| compound | space group | experiment | functional | remark | formation energy [eV per atom] |
|---|---|---|---|---|---|
| SnWS$_{2}$Se$_{2}$ | P-3m1, No. 164 | - | LDA | doubtful: it includes the strain energy of another functional's geometry | -0.37 |
| AgZr$_{2}$Mg$_{2}$ | I4/mmm, No. 139 | - | HSE | - | -0.11 |
| Ru$_{2}$LaGeP | I4mm, No. 107 | - | SCAN | - | -0.98 |
| Fr2KYCl6 | Fm-3m | - | MS1 | - | -2.30 |
| YbBaB$_{2}$O$_{6}$ | R-3, No. 148 | - | SevenNet-0 (machine-learned potential) | - | -2.50 |
| Ga$_{5}$P$_{3}$Se$_{3}$ | Pmm2, No. 25 | - | LDA | doubtful: it includes the strain energy of another functional's geometry | -0.45 |
| Ta$_{4}$GeC$_{2}$P | P-6m2, No. 187 | - | HSE | doubtful: it includes the strain energy of another functional's geometry | -0.76 |
| LuLaCN$_{2}$O$_{2}$ | P3m1, No. 156 | - | GGA-PBEsol | - | -2.17 |
| Al$_{3}$Cu$_{2}$RhZr$_{3}$ | P-62m, No. 189 | - | MS2 | - | -0.62 |
| ordered Cs$_{1.5}$K$_{0.5}$AuAs$_{0.5}$P$_{0.5}$ | Pm, No. 6 | - | PBEsol+D3(BJ) | - | -0.47 |
| Ir$_{2}$MoMg | P4/mmm, No. 123 | - | LAK | doubtful: it includes the strain energy of another functional's geometry | -0.41 |
| Pd$_{2}$TiLa | P4/mmm, No. 123 | - | rev-vdW-DF2 | doubtful: it includes the strain energy of another functional's geometry | -0.58 |
| ZnTaNb$_{6}$ | I4/mmm, No. 139 | - | HSE | - | 0.05 |
| ordered Hf$_{0.25}$Zr$_{0.75}$O$_{2}$ | Pm, No. 6 | - | GGA-PBEsol | doubtful: two programs disagree under PBEsol | -3.46 |
| Al$_{2}$MgS$_{4}$ | P-42m, No. 111 | - | vdW-DF | - | -1.44 |
| SnRu$_{3}$Hf$_{2}$ | P-3m1, No. 164 | - | LAK | doubtful: it includes the strain energy of another functional's geometry | -0.79 |
| MoBaF$_{6}$ | R-3, No. 148 | - | GGA-PBEsol | - | -2.99 |
| AlCo$_{4}$Nb | F-43m, No. 216 | - | WC | doubtful: it includes the strain energy of another functional's geometry | -0.27 |
| Ti$_{2}$As | P-62m, No. 189 | - | LAK | - | -0.81 |
| Ta$_{2}$Zr | Fd-3m, No. 227 | - | PET-MAD-S 1.6 (machine-learned potential) | - | -0.08 |
| In$_{4}$N$_{3}$Sb | Pm, No. 6 | - | GGA-PBEsol | - | 0.24 |
| AlGa$_{4}$N$_{4}$P | R3m, No. 160 | - | HSE | - | -0.49 |
| Pt$_{2}$IrTi | P4/mmm, No. 123 | - | HSE | doubtful: it includes the strain energy of another functional's geometry | -0.94 |
| Bi$_{2}$S$_{3}$ | C2/m, No. 12 | Bi2S3 (bismuthinite, Pnma): formation enthalpy = -143.1 kJ/mol | optB86b-vdW | - | -0.50 |
| Ga3AlN3Sb | R3m | - | r²SCAN | - | -0.51 |
| PdSb$_{2}$ | Pnnm, No. 58 | - | r2SCAN+rVV10 | - | -0.35 |
| Ta2ZrMoP4 | P3m1 | - | r²SCAN | - | -1.00 |
| CoTa | Cmcm, No. 63 | - | MACE-MPA-0 (machine-learned potential) | - | -0.23 |
| SnZnAsSb | I2$_{1}$2$_{1}$2$_{1}$, No. 24 | - | AM05 | doubtful: it includes the strain energy of another functional's geometry | -0.07 |
| CuAgLa$_{2}$Si$_{2}$ | P-6m2, No. 187 | - | GGA-PBEsol | - | -0.59 |
| InWN3 | R3c | - | SCAN | doubtful: it includes the strain energy of another functional's geometry | -0.14 |
| PbCaAg$_{2}$Cl$_{6}$ | R3, No. 146 | - | PBEsol+D3(BJ) | doubtful: it includes the strain energy of another functional's geometry | -1.27 |